First-principles data

We ran DFT (r2SCAN) on the point defect V_Hf^0 in HfO6ScTa in P4_2nm (36-atom cell) and found that its computed widest gap near the Fermi level is 2.924 eV and its computed gap between filled and empty levels is 0.687 eV.
When the point defect V_S^0 in BeS4Zn3 in P-43m (32-atom cell) is calculated with B1WC, the computed widest gap near the Fermi level is 3.667 eV and the computed gap between filled and empty levels is 3.667 eV.
We ran r²SCAN+D3(BJ) on F5InZn in C2/c and found that its computed widest gap near the Fermi level is 3.839 eV and its computed gap between filled and empty levels is 3.839 eV.
When In3N2P in Cc is calculated with r²SCANh, the computed widest gap near the Fermi level is 0.376 eV and the computed gap between filled and empty levels is 0.376 eV.